Simulation summary

We ran G₀W₀@r2SCAN on Nb2TaRbO8 in Cmc21 and found that its calculated band gap by G0W0 is 4.84 eV. When TbNi2P in Pnma is calculated with r2SCAN (remark: 4f levels left out), the calculated band gap is 0.00 eV. We ran r2SCAN+U on NiMoO9P2 in Pnma and found that its swelling on filling with Li is 0.1 %, its mean voltage on filling with Li is 4.36 V, its energy above rivals once filled with Li is 29 meV per atom, its Li atoms taken up per formula unit is 1 and its mean binding energy of Li in the voids is 4.36 eV. When V3Cr2Sc3Co4O16 in P2 is calculated with HSE06, the calculated band gap is 2.65 eV. We ran r2SCAN+rVV10 on InY3S(111) surface in Pnma and found that its work function is 3.03 eV. When BeHf4Zr2Cl12 in P1 is calculated with r2SCAN+rVV10, the density is 5.12 g/cm³, the energy above competing phases is -32 meV/atom and the cohesive energy is 4.95 eV/atom. We ran r2SCAN+rVV10 on the (001) surface of Ca2Bi10O17 in P1 and found that its surface energy is 0.21 J/m². We ran r2SCAN on GeSi2N4(10-10) surface in P63/m and found that its ionization potential is 5.34 eV. When VTc2Ge in Fm-3m is calculated with r2SCAN+rVV10, the volume is 13.6 Å³ per atom. When the (110) surface of TiWCo2Ge2 in I-42d is calculated with r2SCAN (remark: on (110), N next to Co and Ti, H to Co and W), the energy of NH3's fragments side by side in r2SCAN is -1.79 eV. When WPtSi4 in Cmce is calculated with r2SCAN, the volume is 14.9 Å³ per atom. We ran r2SCAN+rVV10 on SnS in P63mc and found that its bulk modulus is 22 GPa. As measured, SnS (alpha) has a bulk modulus of 36.6 GPa. We ran r2SCAN+rVV10 on InZnGeAs3(51-2) surface in Cm and found that its surface energy is 0.76 J/m². When TlAuPd2(212) surface in P4/mmm is calculated with r2SCAN, the work function is 4.53 eV. When Mg32TeSe25S6 in P-6m2 is calculated with r2SCAN, the volume is 20.2 Å³ per atom. We ran r2SCAN+rVV10 on BiTiSbO6 in P312 and found that its volume is 13.0 Å³ per atom. When Hf23TiO24N16 in Pmm2 is calculated with r2SCANh, the calculated band gap with spin-orbit coupling is 3.60 eV, the density is 8.96 g/cm³ and the energy above competing phases is 37 meV/atom. When karrooite (Ti2MgO5) is calculated with HSE06, the calculated band gap is 4.54 eV. As measured, it has a band gap of 3.4 eV (pseudobrookite). When the (0001) surface of Ti2W2Pt2C3 in P-3m1 is calculated with r2SCAN, the work function is 4.79 eV. We ran r2SCAN on MnTa3S6 in P6322 and found that its density is 7.16 g/cm³, its energy above competing phases is -31 meV/atom, its cohesive energy is 5.76 eV/atom and its states at Fermi level is 0.27 per eV per atom. We ran PBEsol on Be2BPN4(110) surface in I-4 (remark: may be polar) and found that its surface energy is 2.88 J/m². When Al6BaLi4O12 in I-43m is calculated with r2SCAN, the volume is 13.4 Å³ per atom. We ran r2SCAN on ZnCu2SiTe4 in I-4 and found that its formation energy is -0.23 eV per atom. When Ga3Sr3Ge2SbO14 in P321 is calculated with r2SCAN, the shear modulus is 47 GPa and the Young's modulus is 122 GPa.